First-principles data

| Formula | System | Theory | Remark | Result |
|---|---|---|---|---|
| amorphous indium-gallium oxide (1:2 In:Ga) | O atom (bonded to 1 In and 2 Ga; 3.23 Å from the defect) at interstitial H (charge -1; as H on metal; nearest metals Ga at 1.7 Å, In at 1.9 Å, In at 2.4 Å, Ga at 2.9 Å and Ga at 3.4 Å) | r2SCAN | not checked against measurements; a learned potential made the glass; usually not the lowest form at this charge; without the cell's charged background, about 0.2 eV higher per unit of positive charge; with the core hole its sign may differ | initial-state O 1s binding-energy shift (relative to its element's mean in the defect-free film) -0.03 eV; initial-state O 1s binding-energy shift (relative to the same atom without the defect) -0.04 eV |
| Hf adatom on freestanding monolayer 1T-SnS2 | - | dielectric-dependent range-separated hybrid r²SCAN | depends on the cell's size; at one charge the adatom has sunk in, nearly as a split interstitial; the same atoms are lower as another defect; a charge is only barely stable; such values missed their lab check | transition level above valence band (0/-1) 2.77 eV; transition level below conduction band (0/-1) 0.81 eV; transition level relative to the vacuum level (0/-1) -5.25 eV |
| aluminum nitride (AlN) | Ni replacing Al, charge -1, spin 1, about Cs symmetry, nucleus: Ni with 4 N at 2.01 to 2.03 Å, part of the defect and with the most spin | r²SCAN on HSE06 geometries | not checked against measurements | quadrupole coupling eQVzz/h of ⁶¹Ni -28.7 MHz |
| polar orthorhombic (Pca21) HfO2 with Sc on 6.25% of the cation sites and compensating vacancies on 1.56% of the O sites | (111) film at -3% biaxial strain, one quasi-random Hf30Sc2O63 cell, uniform polarization reversal with the polar and spacer layers swapping roles | PBEsol | the same calculation in r2SCAN+rVV10 missed its lab check; real films switch at far lower fields | intrinsic coercive field from the path's steepest slope (forward) 12.9 MV/cm; intrinsic coercive field from the path's steepest slope (backward) 9.4 MV/cm |
| (Sc, V)-codoped t-HfO2 (P42/nmc) with dopants on 9.38% and 9.38% of cation sites, respectively | zero external stress, random alloy modelled by one Hf26Sc3V3O64 SQS | HSE06 | not checked against measurements; the tetragonal cell is distorted, and is tetragonal only on average | shortest edge of the pseudocubic cell 5.019 Å; middle edge of the pseudocubic cell 5.083 Å; longest edge of the pseudocubic cell 5.215 Å |
| Ga2O3 with an amorphous structure | Ga atom (neighbours O at 1.89 and 1.92 Å; H at 1.58 Å; nearest metal Ga at 3.03 Å; 1.2 Å from the defect) with the most spin in its sphere at an O vacancy with one H 2.1 Å away (charge 0; as H on metal; the missing O was bonded to 2 Ga; the metals nearest to the vacant site are Ga at 1.2 Å, Ga at 2.2 Å, Ga at 3.2 Å, Ga at 3.5 Å and Ga at 3.5 Å) | r2SCAN | a learned potential made the glass; this form is never the stable one in HSE06 | net s spin on the atom (in its PAW sphere) 0.078 electrons; net p spin on the atom (in its PAW sphere) 0.153 electrons; net d spin on the atom (in its PAW sphere) 0.006 electrons |
| amorphous SiO2 bearing 4.1 OH groups per square nanometer | C atom (in a molecule with no bond to the surface; bonded to 2 H and 2 C; one of 2 alike) of intact adsorbed BuNH2, adsorption density 0.69 nm⁻² | HSE06 ΔSCF on r²SCAN+rVV10 geometries | not checked against measurements; one small patch, and a learned potential made the glass; the surface is metastable, as it has a lower form | core-level C 1s binding-energy shift (relative to C bonded to 2 H and 2 C in gaseous BuNH2, a mean over 2 such atoms) -0.62 eV |
| interstitial H in amorphous In-Sn-Zn oxide (In:Sn:Zn = 4:1:1) | 150-atom sample no. 2 | HSE06 (relaxed in HSE06) | a learned potential made the glass; not checked against measurements; the RPA puts such levels lower in energy | transition level below conduction band (+1/-1, between each charge's most stable site, counting only the hydride at -1) -1.25 eV; transition level below conduction band (+1/-1, between each charge's most stable site) -1.04 eV |
| 4H-SiC(0001)/Al2O3 interface structure | O atom (bonded to 1 Si at 1.67 Å and 1 Al at 1.77 Å with an angle of 127°; 2.3 Å from the defect's centre; 0.9 Å into the amorphous Al2O3 from the interface at the Si face (0001) of 4H-SiC) at an O vacancy (charge +2; 2.9 Å into the amorphous Al2O3 from the interface at the Si face (0001) of 4H-SiC) in a stack | r²SCAN ΔSCF on HSE06 geometries | atoms' shifts narrowly missed their lab check; one small model of the interface; includes a wider rearrangement of the stack; atoms move off their sites | core-level O 1s binding-energy shift (relative to the mean line inside the amorphous Al2O3 without the defect) -0.51 eV |
| Si | substitutional Ce atom | DD-RSH-CAM | not converged with the cell's size; a charge may not be stable; not checked against measurements | emission width at 300 K (hole capture at charge 0) 0.23 eV |
| bare Si0.5Ge0.5(100), with buckled dimers (p(2×2)) | etch step COF2(g) → COF (on 1 Ge and 1 Si) + F (on 1 Si) (COF2 breaking its C-F bond), 1.22 nm² cell | r²SCAN+rVV10 | one random arrangement of the alloy; the saddle covers only a later part of the step | F-C distance at the transition state (a bond that the reaction breaks) 1.64 Å; lower bound on the transition state's imaginary frequency 331 cm-1 |
| adsorbed I atom on δ-phase Ni2Si(100) (setting b < a < c) with Ni termination and a precoverage of 2.9 CH2CHCH2 per nm² | surface cell area 1.05 nm² | r²SCAN+rVV10//rev-vdW-DF2 | the same calculation in rev-vdW-DF2 missed its lab check on clean surfaces; the layer rearranges into a higher form than its reference, and a lower one may exist | adsorption energy (negative if bound) -2.68 eV; change in adsorption energy from the clean surface (positive if weaker) 0.56 eV |
| substitutional Ti at the Zr site in an amorphous ZrO2 stack between TiN(001) electrodes with 5.2 extra O/nm² | 2.3 Å from the outermost atomic plane of the electrode at interface 1, coordinated by 1 N and 6 O, 8.6×10¹³ cm⁻² | LAK | one site in one model | number of Bader electrons that the electrode gains from the defect -0.04; Bader charge of the Ti atom 2.36 e |
| Cl-substituted hydroxylated hexagonal La2O3(0001) (rearranged OH termination, 2.5 OH replaced per nm²) | 1.20 nm² surface cell | rev-vdW-DF2//r²SCAN+rVV10 | a rebuilt layer, which a real surface needn't reach | shift of the vacuum level from the unmodified surface (against the potential deep in the slab) 0.96 eV |
| fluorinated α-Al2O3(0001), with 10.2 F per nm² | reaction Al(OiPr)2* + F* + iPrOH(g) → Al(OiPr)3* + HF(g) at a top Al atom (originally bonded to 3 F and 3 O), in a rebuilt form of the surface, 1.37 nm² cell | r²SCAN+rVV10 | not checked against measurements; the surface has many rebuilt forms, and lower ones may exist | reaction energy of the ligand's uptake 0.09 eV |
| amorphous In-Ga-Zn-O (In:Ga:Zn = 2:1:1) | In atom (with a share of the trapped electrons; neighbours O at 2.20, 2.20, 2.25, 2.29 and 2.37 Å; nearest metal In at 2.78 Å; 3.38 Å from the defect) at interstitial H (charge -1; as a hydroxyl; nearest metals In at 2.4 Å, Ga at 2.5 Å, In at 2.8 Å, In at 2.8 Å and In at 3.2 Å) | r²SCAN ΔSCF | not checked against measurements; a learned potential made the glass; it may ionize in a larger cell; metals trap two of the electrons, and in HSE06 such forms are almost never as stable as charge +1; includes a lasting rearrangement of the glass; without the cell's charged background, about 0.2 eV higher per unit of positive charge | core-level In 3d binding-energy shift (relative to its element's mean in the defect-free film) -0.72 eV |
| amorphous indium-gallium oxide (1:1 In:Ga) | O atom (bonded to 1 In and 2 Ga; 1.92 Å from the defect) at an O vacancy holding two H (charge +2; as one H on metal and a hydroxyl; the missing O was bonded to 2 In and 2 Ga; nearest metals Ga at 2.0 Å, In at 2.3 Å, Ga at 2.3 Å, In at 3.0 Å and In at 3.3 Å) | HSE06 on r²SCAN geometries | such values missed their lab check; a learned potential made the glass | quadrupole coupling C_Q of ¹⁷O 4.16 MHz |
| O_i near the a-Al2O3/a-SiO2 interface | z = 2.7 Å into a-Al2O3 (z = 0 at interface 1), bonding neighbors: q = 0, 1 Al + 1 Si, and q = -2, 3 Al | r2SCAN | one site in one model; shallow levels aren't counted; includes a wider rearrangement of the stack; the defect moves or rebonds away from this site | stable charge with the Fermi level at the VBM of amorphous Al2O3 0.00 e; stable charge with the Fermi level at the CBM of amorphous Al2O3 -2 e |
| single oxygen adatom on a bare ZrN(100) surface | - | r²SCAN+rVV10 | not checked against measurements; the program warned about an electronic state | adsorption energy from the free atom (negative if bound) -6.474 eV |
| reaction Ni(tmeda)Cl* + Al(CH3)2Cl2* → Ni(tmeda)(CH3)Cl* + Al(CH3)Cl2* on Al-terminated Ni2Al3(10-11) | tmeda: tetramethylethylenediamine | RPBE//rev-vdW-DF2 | the barrier may be far too high, as the path may not begin at the reactant's lowest pose; further bonds break past the saddle | activation barrier from the separately adsorbed reactants 2.24 eV |
| bixbyite Y2O3 | Fe interstitial migration, path: the lowest for long-range travel, charge 0 | r2SCAN | not checked against measurements | migration barrier 0.91 eV |
| substrate-free ZrO2 film with a thickness of 6 cation layers, cut parallel to the (011) plane of the polar Pca21 crystal | polarization along c, per 38 Å² cell: 3 H2O on each side, 1 H⁺ removed from the positive side and added to the negative side | r²SCAN on r²SCAN+rVV10 geometries | not checked against measurements | surface energy (mean of both faces, relative to the crystal and free H2O at 0 K) -0.17 J/m2; energy relative to the bulk monoclinic (P21/c) phase and free H2O at 0 K -15.5 meV per cation |
| gaseous InMe2(NHtBu) | name: (tert-butylamido)dimethylindium | binary-encounter-Bethe (BEB) theory on Hartree-Fock orbitals with an ωB97M-V threshold | this method missed its lab check | peak total electron-impact ionization cross section 23.2 Å² |
| gaseous GaMe(vinyl) | name: methyl(vinyl)gallium | G0W0@ωB97X-D3(BJ)//ωB97X-D3(BJ) | not checked against measurements | binding energy of occupied level 1 (counted from the highest, with levels of like energy grouped) 7.2 eV; binding energy of occupied level 2 (counted from the highest, with levels of like energy grouped) 9.7 eV; binding energy of occupied level 3 (counted from the highest, with levels of like energy grouped) 10.2 eV; binding energy of occupied level 4 (counted from the highest, with levels of like energy grouped) 10.3 eV; binding energy of occupied level 5 (counted from the highest, with levels of like energy grouped) 12.7 eV; binding energy of occupied level 6 (counted from the highest, with levels of like energy grouped) 13.2 eV |